Simulation summary

| Formula | Space group | System | Theory | Remark | Result |
|---|---|---|---|---|---|
| Ca$_{2}$Sc$_{3}$Se$_{6}$ | #12 | - | PBEsol | - | lowest zone-center optical phonon frequency (negative if imaginary) 99.06 cm^-1 |
| Cu$_{2}$Ga$_{3}$Sc$_{6}$Sn | #107 | - | HSE06 | - | near-Fermi-level density of states (DOS, window half-width ≈ 0.4 eV) 0.477 states/eV per atom |
| Ti2AlN | P63/mmc | - | PBEsol | - | heat of formation -1.29 eV/atom |
| GaIn$_{3}$S$_{2}$Te$_{2}$ | #22 | - | MACE-MPA-0 (machine-learned potential) | - | V/N 29.6 Å3/atom |
| Co$_{6}$GeZn | #123 | spin polarisation off | PBEsol | - | calculated band gap 0.00 eV |
| Mo$_{5}$TaTi$_{2}$ | #123 | - | EAM (force field) | - | Hill shear modulus 94.87 GPa; aggregate Young's modulus Y (VRH) 247.2 GPa; maximum phonon frequency at Γ (simulation cell) 298.6 cm^-1; total-energy difference E − E(ordered I4/mmm) 2.368 meV/atom; ν (Hill average) 0.303; v$_{L}$ (polycrystal) 5.889 km/s |
| Ta3Ni4 | I4/mmm | +2% uniaxial strain along [100], other dimensions held | r2SCAN | - | average distance from each atom to its closest neighbor 2.594 Å; minimum first-shell distance around Ta 2.593 Å; maximum first-shell bond length around tantalum 3.207 Å |
| Fe7Pt | Cmmm | on the lattice of Fe7Ni | PBEsol | - | near-Fermi-level density of states (DOS, window half-width ≈ 0.2 eV) 0.948 states/eV per atom; spin polarization near the Fermi level 25.95 %; highest spin magnetic moment among all atomic sites 2.334 Bohr magnetons |
| CsCuF4 | P4/mmm | - | SevenNet-0 (machine-learned potential) | - | Hill shear modulus 21.55 GPa; aggregate Young's modulus Y (VRH) 55.82 GPa; C$_{11}$ 103.1 GPa; C$_{12}$ 29.63 GPa; C$_{13}$ 22.36 GPa; C$_{33}$ 65.25 GPa |
| MoO$_{6}$TaV$_{2}$ | #146 | (0001) biaxial strain, ε = -1.6% | PET-OMat-S (machine-learned potential) | doubtful: it relaxed to a cell whose proportions differ from the given one's by over 8% | V/N 11.9 Å3/atom |
| Co3Pd2Ge3 | P3m1 | - | r²SCAN+rVV10 | - | total magnetic moment per atom 0.58 Bohr magnetons per atom |
| Cd$_{3}$Se$_{5}$TeZn$_{3}$ | #156 | +1.6% biaxial strain parallel to (0001), zero out-of-plane strain | GLLB-SC | - | effective mass of electrons 0.10 m_0 |